Formula & System & Theory & Remark & Result \\
\hline
an adlayer of atomic O on Al-terminated Al3Ta(110) & 1.4 nm² cell & optB88-vdW//rev-vdW-DF2 & not checked against measurements; the surface itself rearranges; may be far too high, as forms that rebuild the surface were set aside & mean formation energy per adsorbate at 21.5 per nm², against O$_{2}$(g) -4.37 eV \\
an adlayer of dmpd on Ru(10-15) & 1.35 nm² cell, dmpd: 2,4-dimethylpentadienyl & rev-vdW-DF2 & not checked against measurements & mean formation energy per adsorbate at 0.7 per nm², against CH$_{4}$(g) and H$_{2}$(g) 3.12 eV; mean formation energy per adsorbate at 1.5 per nm², against CH$_{4}$(g) and H$_{2}$(g) 3.33 eV; mean formation energy per adsorbate at 2.2 per nm², against CH$_{4}$(g) and H$_{2}$(g) 4.27 eV; mean formation energy per adsorbate at 3.0 per nm², against CH$_{4}$(g) and H$_{2}$(g) 4.85 eV \\
atomic B adlayer on Ni(111) & cell cross-section 0.85 nm^2 & rev-vdW-DF2 & not checked against measurements; the surface itself rearranges; at best metastable in rev-vdW-DF2; may be far too high, as forms that rebuild the surface were set aside; the thin slab's top layer has slid & mean formation energy per adsorbate at 11.8 per nm², against BH$_{3}$(g) and H$_{2}$(g) -1.35 eV; mean formation energy per adsorbate at 14.2 per nm², against BH$_{3}$(g) and H$_{2}$(g) -1.28 eV \\
C5H5 adsorbate layer on the rhodium (211) surface & cell cross-section 1.07 nm^2 & rev-vdW-DF2 & not checked against measurements; a forced packing, past saturation & mean formation energy per adsorbate at 4.7 per nm², against CH$_{4}$(g) and H$_{2}$(g) 4.99 eV \\
CH$_{3}$C overlayer on Mo(110) & cell cross-section 1.12 nm^2 & RPBE//rev-vdW-DF2 & - & mean formation energy per adsorbate at 8.9 per nm², against CH$_{4}$(g) and H$_{2}$(g) 1.98 eV; mean formation energy per adsorbate at 9.8 per nm², against CH$_{4}$(g) and H$_{2}$(g) 2.21 eV; mean formation energy per adsorbate at 10.7 per nm², against CH$_{4}$(g) and H$_{2}$(g) 2.41 eV \\
adlayer of MeCp on Sc/Si-terminated ScSi(010) (axes c < a < b) & cell cross-section 1.16 nm^2 & r2SCAN+rVV10//rev-vdW-DF2 & not checked against measurements & mean formation energy per adsorbate at 0.9 per nm², against CH$_{4}$(g) and H$_{2}$(g) 5.01 eV; mean formation energy per adsorbate at 1.7 per nm², against CH$_{4}$(g) and H$_{2}$(g) 4.97 eV; mean formation energy per adsorbate at 2.6 per nm², against CH$_{4}$(g) and H$_{2}$(g) 5.24 eV; mean formation energy per adsorbate at 3.4 per nm², against CH$_{4}$(g) and H$_{2}$(g) 5.58 eV; mean formation energy per adsorbate at 4.3 per nm², against CH$_{4}$(g) and H$_{2}$(g) 6.03 eV \\
layer of adsorbed SiF on silicon-terminated TiSi$_{2}$ (111) with the C54 structure (Strukturbericht) & cell cross-section 1.36 nm^2 & RPBE//rev-vdW-DF2 & not checked against measurements; the surface itself rearranges; at best metastable in rev-vdW-DF2; lies above a mixture of thinner and denser layers in rev-vdW-DF2 & adsorbate formation energy, averaged over all adsorbates at 12.5/nm², with respect to HF(g), SiH$_{4}$(g) and H$_{2}$(g) -0.59 eV \\
adlayer of RuCp on Al-terminated RuAl(100) & cell cross-section 1.07 nm^2 & r2SCAN+rVV10//rev-vdW-DF2 & not checked against measurements & mean reaction energy per adsorbate for forming the adlayer from Ru(s), CH$_{4}$(g) and H$_{2}$(g), at 0.9 nm⁻² 5.60 eV; mean reaction energy per adsorbate for forming the adlayer from Ru(s), CH$_{4}$(g) and H$_{2}$(g), at 1.9 nm⁻² 5.52 eV; mean reaction energy per adsorbate for forming the adlayer from Ru(s), CH$_{4}$(g) and H$_{2}$(g), at 2.8 nm⁻² 5.52 eV; mean reaction energy per adsorbate for forming the adlayer from Ru(s), CH$_{4}$(g) and H$_{2}$(g), at 3.7 nm⁻² 5.73 eV \\
an adlayer of SiCl on Si-terminated tetragonal WSi2(112) & 1.24 nm² cell & RPBE//rev-vdW-DF2 & not checked against measurements; the surface itself rearranges; may be far too high, as forms that rebuild the surface were set aside & adsorbate formation energy, averaged over all adsorbates at 4.8/nm², with respect to SiH$_{4}$(g), HCl(g) and H$_{2}$(g) -0.78 eV \\
CHC-covered Ni/Si-terminated NiSi(010) (b < a < c setting) & cell cross-section 1.16 nm^2 & r2SCAN+rVV10//rev-vdW-DF2 & not checked against measurements; the surface itself rearranges & mean formation energy per adsorbate at 10.4 per nm², against CH$_{4}$(g) and H$_{2}$(g) 3.86 eV \\
H adatom overlayer on Si-terminated MoSi$_{2}$(112) (tetragonal phase) & cell cross-section 1.24 nm^2 & rev-vdW-DF2 & not checked against measurements; the surface itself rearranges & mean formation energy per adsorbate at 14.5 per nm², against H$_{2}$(g) -0.18 eV; mean formation energy per adsorbate at 16.9 per nm², against H$_{2}$(g) -0.13 eV; mean formation energy per adsorbate at 19.4 per nm², against H$_{2}$(g) -0.09 eV \\
CN/IrSi(011), Si-terminated (axes b < a < c) & cell cross-section 1.57 nm^2 & optB88-vdW//rev-vdW-DF2 & not checked against measurements & adsorbate formation energy, averaged over all adsorbates at 0.6/nm², with respect to CH$_{4}$(g), NH$_{3}$(g) and H$_{2}$(g) 2.27 eV; adsorbate formation energy, averaged over all adsorbates at 2.5/nm², with respect to CH$_{4}$(g), NH$_{3}$(g) and H$_{2}$(g) 2.21 eV; adsorbate formation energy, averaged over all adsorbates at 5.1/nm², with respect to CH$_{4}$(g), NH$_{3}$(g) and H$_{2}$(g) 2.28 eV; adsorbate formation energy, averaged over all adsorbates at 10.2/nm², with respect to CH$_{4}$(g), NH$_{3}$(g) and H$_{2}$(g) 2.60 eV \\
NiSi$_{2}$(111)-Si surface carrying an atomic Ni adlayer & cell cross-section 1.15 nm^2 & r2SCAN+rVV10//rev-vdW-DF2 & not checked against measurements; the surface itself rearranges & average formation energy per adsorbate with respect to solid Ni, 13.0 adsorbates/nm² -0.20 eV; average formation energy per adsorbate with respect to solid Ni, 15.6 adsorbates/nm² -0.22 eV; average formation energy per adsorbate with respect to solid Ni, 16.5 adsorbates/nm² -0.17 eV \\
CH$_{3}$O overlayer on θ-CuAl$_{2}$(001) with Al termination & cell cross-section 1.46 nm^2 & RPBE//rev-vdW-DF2 & not checked against measurements & adsorbate formation energy, averaged over all adsorbates at 0.7/nm², with respect to CH$_{4}$(g), H$_{2}$O(g) and H$_{2}$(g) 0.22 eV; adsorbate formation energy, averaged over all adsorbates at 2.7/nm², with respect to CH$_{4}$(g), H$_{2}$O(g) and H$_{2}$(g) 0.33 eV \\
N(CH$_{3}$)$_{2}$ adlayer on the Si-terminated HfSi(210) surface (b < c < a) & cell cross-section 1.07 nm^2 & rev-vdW-DF2 & not checked against measurements; the surface itself rearranges & adsorbate formation energy, averaged over all adsorbates at 6.5/nm², with respect to CH$_{4}$(g), NH$_{3}$(g) and H$_{2}$(g) 1.80 eV \\
adsorbed Al(CH$_{3}$) on the Al/Rh-terminated (110) surface of RhAl & cell cross-section 1.01 nm^2 & RPBE//rev-vdW-DF2 & not checked against measurements; at best metastable in rev-vdW-DF2 & mean reaction energy per adsorbate for forming the adlayer from Al(s), CH$_{4}$(g) and H$_{2}$(g), at 9.9 nm⁻² 0.41 eV \\